DFT results

HSE06 hybrid DFT gives TlAuSe (Cmcm) (on the lattice of KAuSe) a theoretical band gap of 0.89 eV.

HSE06 hybrid DFT gives KAgZn2F6 (P4/mmm) a theoretical band gap of 4.72 eV.

r2SCAN meta-GGA predicts that LuS2 (P2_1/c) has a theoretical band gap of 0.50 eV.

vdW-DF2 gives ZnNiN (P4/mmm) a theoretical band gap of 0.00 eV.

B1WC gives PbGe2Si5 (Pmm2) (at 2 GPa) a theoretical band gap of 0.52 eV.

HSE06 hybrid DFT gives ZrVS3Se (Pm) (+0.75% uniaxial strain along [010]) (remark: doubtful) a theoretical band gap of 0.30 eV.

DFT (PBEsol) gives NaAgTa2N4 (C2) (C2 order) (remark: doubtful: it relaxed to a cell whose proportions differ from the given one's by over 8%) a theoretical band gap of 1.45 eV.

HSE06@PBE predicts that ordered Sn0.25Si0.75O2 (Immm) has a theoretical band gap of 5.70 eV.